Computed values

Ti3Ta2Al2C3 (space group R3m), point defect Hg_Al (next to 6 Al, 3 Ta and 3 Ti), 1-in-8 replacement | r²SCAN | substitution energy 0.92 eV
WMnPd14 (space group P4/mmm) | r²SCAN | cell parameter a 5.538 Å | c 7.764 Å
Pd2PtGe2(010) (space group Cmc21), 13.6 Å slab | vdW-DF-cx | calculated bandgap energy 0.00 eV
thallium hexafluorogermanate (space group Fm-3m) | PET-MAD-S 1.6 (machine-learned potential) | E_f -2.49 eV/atom
ordered InSe0.75S0.25 (space group Pm), neutral point defect V_Se (site 1 of 3), supercell size: 32 atoms, reference: pure elements | PET-OMat-S+D3(BJ) (machine-learned potential) | formation energy 2.15 eV
Al2Se2Te (space group I41md) | MS0 | average electron effective mass 0.46 m0
ordered Cd0.4Zn0.6Se0.4Te0.6 (space group Cm) | r²SCAN+D3(BJ) | hole effective mass mh* harmonically averaged over directions 0.247 m0
RuAsSe (space group P21), Bi substituting for As (site 1 of 2), 1 in 12 | DD-r²SCANH | calculated max. energy gap near EF 1.245 eV | calculated ε(lowest unoccupied) − ε(highest occupied) 1.245 eV
RuPt5(110) (space group P4/mmm), 3.9 Å slab | PBEsol | vacuum work function 5.76 eV
CaRhFeAsP (space group C2) | PBEsol | calculated bandgap energy 0.00 eV
MgRhPtAl (space group F-43m) | r²SCAN+SOC | average DOS within approximately ±0.4 eV of the Fermi level 0.371 states/eV per atom
In2Ga3AlN6 (space group R3), neutral point defect Ga_In (site 1 of 2), 24-atom supercell | HSE06 | average outward breathing displacement of the defect's nearest neighbours -0.149 Å | largest displacement of a host atom 0.173 Å
Nb3Ru4In (space group R-3m), vanadium dopant on a Nb site (8-fold site), 1-in-12 replacement | MS1 | average DOS within approximately ±0.4 eV of the Fermi level 0.896 states/eV per atom | spin polarization near EF 4.78 % | net μ_spin per cell 2.375 μ_B | largest on-site spin moment 1.721 μ_B
Sc5C (space group R-3m) | GAM (remark: doubtful: it includes the strain energy of another functional's geometry) | E_f 0.03 eV/atom
A15 V3Sn | PBEsol+DMFT | largest long-lived d-shell local moment in the paramagnetic state 0.425 μ_B | largest instantaneous d-shell magnetic moment 1.963 μ_B
Ca2ZrPbO6 (space group R3) | DSH | calculated bandgap energy 5.13 eV
Mg2InPN4 (space group Pmn21) | r²SCAN+D4 (remark: doubtful) | hole effective mass mh* harmonically averaged over directions 1.657 m0
In2F3(110) (space group C2/m), 8.2 Å slab | LAK | ionization potential 5.31 eV
HfPtSe2Te2 (space group P-3m1), S substituting for Te, 1 in 8 | vdW-DF-cx | average DOS within approximately ±0.4 eV of the Fermi level 0.200 states/eV per atom
HfNbCSn(11-20) (space group P-3m1), 8.2 Å slab | SG4 | vacuum work function 3.68 eV
V3MnIr4 (space group Cmmm) | r²SCAN-L (remark: doubtful) | average DOS within approximately ±0.4 eV of the Fermi level 0.782 states/eV per atom | spin polarization near EF -12.51 % | largest on-site spin moment 2.366 μ_B
Ti2RhPtCu2Al2 (space group P-4m2), point defect Ga_Pt, 1-in-4 replacement | vdW-DF-C09 | average DOS within approximately ±0.4 eV of the Fermi level 0.509 states/eV per atom
Cu3Co (space group R-3m) | PBEsol | magnetic moment per atom 0.30 μ_B/atom
Zr2CrTi2Mn (space group Cmcm) | HISS (remark: doubtful: it relaxed to a cell whose proportions differ from the given one's by over 8%) | V/N 17.0 Å^3/atom
Ba2AgAuSb2 (space group P-6m2), Sn substituting for Sb (next to 3 Ag), 1 in 8 | r²SCAN+SOC | average DOS within approximately ±0.4 eV of the Fermi level 0.229 states/eV per atom
gold (space group Fm-3m), point defect In_Au, 1-in-27 replacement | SOGGA (remark: doubtful) | average DOS within approximately ±0.4 eV of the Fermi level 0.334 states/eV per atom
YPtAu2 (space group I-4m2), neutral Pt interstitial, 36-atom cell | r²SCAN+SOC | average DOS within approximately ±0.4 eV of the Fermi level 0.358 states/eV per atom
In3As2Sb (space group Cmc21), point defect Pb_In (site 3 of 3), with 8.33% lead | HSE06 | calculated ε(lowest unoccupied) − ε(highest occupied) 0.000 eV
CaAu4Al8Si (space group P4mm), point defect Pt_Au (site 4 of 4), 1-in-8 replacement | r²SCAN+SOC (remark: doubtful: it includes the strain energy of another functional's geometry) | substitution energy -1.01 eV
Zr5Sn3 (space group P63/mcm), point defect Sb_Sn, 1-in-12 replacement | SOGGA (remark: doubtful: it includes the strain energy of another functional's geometry) | substitution energy -0.35 eV
Zr3PtNiAuZn3 (space group P3), Hf substituting for Zr, 1 in 9 | rev-vdW-DF2 | average DOS within approximately ±0.4 eV of the Fermi level 0.621 states/eV per atom
SrZn2P2 (space group I4/mmm) | SevenNet-0 (machine-learned potential) | V/N 20.2 Å^3/atom